Simulation summary

## InAl5P3Sb3 (P3m1), Cd_In center, 1-in-4 replacement
LDA results
remark: doubtful
net spin magnetization integrated over the cell: 0.007 μB
largest local spin magnetic moment μ_spin: 0.001 μB

## copper aluminium ditelluride (I-42d), Ru_Cu center, 1-in-8 replacement
AK13 results
net spin magnetization integrated over the cell: 3.001 μB
largest local spin magnetic moment μ_spin: 2.073 μB

## LaCoN3 (C2/m), Fe substituting for Co, 25% Fe
r²SCAN+rVV10 results
net spin magnetization integrated over the cell: 1 μB
largest local spin magnetic moment μ_spin: 1.624 μB

## rubidium trichlorostannate (R-3), V_Rb^0 center, 30 atoms/cell
r²SCAN+D3(BJ)-ATM results
net spin magnetization integrated over the cell: 1 μB
largest local spin magnetic moment μ_spin: 0.133 μB

## Cs4HClBr2 (P2/m), S_Br center (site 2 of 2), 1-in-8 replacement
r²SCAN results
net spin magnetization integrated over the cell: 1 μB
largest local spin magnetic moment μ_spin: 0.818 μB

## ordered In0.125Ga0.375Al0.5Se (P3m1), Ga_Se^0 center (site 5 of 8), 48 atoms/cell
r²SCAN+D3(BJ) results
net spin magnetization integrated over the cell: 1 μB
largest local spin magnetic moment μ_spin: 0.141 μB

## fergusonite yttrium orthotantalate (C2/c), Te_Ta center, 1-in-4 replacement
HLE16 results
net spin magnetization integrated over the cell: 0.996 μB
largest local spin magnetic moment μ_spin: 0.211 μB

## double perovskite Ca2CoTeO6, Ca_Co^0 center, 40 atoms/cell
PBEsol+SOC results
net spin magnetization integrated over the cell: 8.987 μB
largest local spin magnetic moment μ_spin: 2.550 μB
highest atom-resolved orbital moment mL in absolute value: 0.171 μB

## Cs2LiMnH6 (P-3), Mn_i^0 center, 30 atoms/cell
EV93 results
net spin magnetization integrated over the cell: 8.998 μB
largest local spin magnetic moment μ_spin: 3.698 μB

## YCuF6 (R-3), Ag_Cu center, 1-in-4 replacement
r²SCAN results
remark: doubtful
net spin magnetization integrated over the cell: 4 μB

## TaMoRh3Co3 (P-6m2), Co_Rh^0 center, 24 atoms/cell
GGA-PBEsol results
remark: doubtful
net spin magnetization integrated over the cell: 2.546 μB

## Li2InAlSe4 (I-42m), neutral In vacancy, 40-atom cell
r²SCAN+D3(BJ) results
net spin magnetization integrated over the cell: 1 μB
largest local spin magnetic moment μ_spin: 0.269 μB

## ZrSSe (Pmn21), neutral S vacancy (site 2 of 2), 24-atom cell
r²SCAN results
remark: doubtful: the moment doesn't fit the electron count, so bands are partly filled on this k-mesh
net spin magnetization integrated over the cell: 1.757 μB
largest local spin magnetic moment μ_spin: 0.259 μB

## scheelite-type hafnium germanate, Ir_Hf center, 1-in-10 replacement
vdW-DF results
net spin magnetization integrated over the cell: 1 μB
largest local spin magnetic moment μ_spin: 0.638 μB

## ordered Mg0.75Zn0.25O (Cm), Na_Mg center (site 1 of 3), 1-in-12 replacement
LDA results
net spin magnetization integrated over the cell: 1 μB
largest local spin magnetic moment μ_spin: 0.235 μB

## magnesium orthovanadate (Cmce), Bi_Mg center (site 2 of 2), 1-in-6 replacement
r²SCAN results
net spin magnetization integrated over the cell: 1 μB
largest local spin magnetic moment μ_spin: 0.413 μB

## CaV2O5 (Pmmn), Ir_V center, 1-in-8 replacement
r²SCAN results
net spin magnetization integrated over the cell: 0.000 μB
largest local spin magnetic moment μ_spin: 1.015 μB

## TiVO4 (Pmc21), neutral Ti vacancy, 24-atom cell
LDA results
net spin magnetization integrated over the cell: 0.000 μB
largest local spin magnetic moment μ_spin: 0.000 μB

## ordered Mg0.5Zn0.5Se (Cm), V_Mg^0 center (site 2 of 4), 32 atoms/cell
r²SCAN results
net spin magnetization integrated over the cell: 2 μB
largest local spin magnetic moment μ_spin: 0.349 μB

## RbC2O2 (P-1), N substituting for C, 1 in 12
SOGGA11 results
net spin magnetization integrated over the cell: 1 μB
largest local spin magnetic moment μ_spin: 0.229 μB

## LiLa2FeO6 (R-3), In_Fe center, 1-in-4 replacement
r²SCAN+rVV10 results
remark: not the ground state
net spin magnetization integrated over the cell: 7 μB
largest local spin magnetic moment μ_spin: 2.465 μB

## Sc2CoSnO6 (R3), Sc_Co^0 center, 40 atoms/cell
GGA-PBEsol results
net spin magnetization integrated over the cell: 8 μB
largest local spin magnetic moment μ_spin: 2.324 μB

## ZnFePO5 (P-1), As_P center, 1-in-4 replacement
GGA-PBEsol results
net spin magnetization integrated over the cell: 0.003 μB
largest local spin magnetic moment μ_spin: 3.520 μB

## ScAs3S6 (P21/m), P_S center (site 2 of 6), 1-in-24 replacement
r²SCAN+D3(BJ) results
net spin magnetization integrated over the cell: 1 μB
largest local spin magnetic moment μ_spin: 0.399 μB

## wolframite nickel tungsten oxide, Fe_W center, 1-in-4 replacement
r²SCAN+rVV10 results
remark: not the ground state
net spin magnetization integrated over the cell: 10 μB
largest local spin magnetic moment μ_spin: 2.563 μB

## Cr2MnZnF8 (C2/m), Li_i^0 center, 24 atoms/cell
r²SCAN results
remark: not the ground state
net spin magnetization integrated over the cell: 25 μB
largest local spin magnetic moment μ_spin: 4.382 μB

## ordered In0.75Al0.25As (Pm), Cd_Al center (site 1 of 2), 1-in-4 replacement
r²SCAN+D3(BJ)-ATM results
remark: doubtful
net spin magnetization integrated over the cell: 0.250 μB
largest local spin magnetic moment μ_spin: 0.056 μB

## stannite copper cadmium tin selenide, Mn_Cu center, 10% Mn doping
GGA-PBEsol results
remark: doubtful: the moment doesn't fit the electron count, so bands are partly filled on this k-mesh
net spin magnetization integrated over the cell: 4.37 μB
largest local spin magnetic moment μ_spin: 3.997 μB

## Ga7P4As3 (Cm), V_Ga^0 center (site 6 of 7), 42 atoms/cell
LDA results
remark: doubtful
net spin magnetization integrated over the cell: 0.901 μB

## Sr2TaN3 (C2/c), Se_N center (site 1 of 4), 1-in-12 replacement
vdW-DF-cx results
net spin magnetization integrated over the cell: 0.940 μB
largest local spin magnetic moment μ_spin: 0.235 μB

## Sc2InAl3N6 (Pmm2), Hg substituting for Al (site 3 of 3), 1 in 12
r²SCAN+rVV10 results
net spin magnetization integrated over the cell: 1 μB
largest local spin magnetic moment μ_spin: 0.176 μB

## CsCu3O2 (P-3m1), Zn_Cu center, 1-in-18 replacement
r²SCAN+rVV10 results
net spin magnetization integrated over the cell: 1 μB
largest local spin magnetic moment μ_spin: 0.144 μB